Simulation summary

At the DFT-r2SCAN level, full-Heusler Ru$_2$VSi shows a bulk elastic modulus of 274 GPa.